First-principles data

1. amorphous SiO2 with 4.1 OH per 100 Å² of surface, tetrakis(tert-butoxo)hafnium adsorbed on a full inhibitor layer of butylphosphonic acid (bound by BuPO3H2 + OH* → PC4H10O3* + H2O; 3.4 per nm²), less one molecule per cell,, supercell area 1.45 nm², p_gas = 10 Pa: transition-state theory on HSE06-D3(BJ)//r2SCAN+rVV10 (remark: not checked against measurements; one patch of a glass that a learned potential made; the slab has a lower form; with estimated vibrations) log10 of the fractional coverage of physisorbed or chemisorbed intact molecules in equilibrium with the gas at 250 °C, not counting reactions -11.9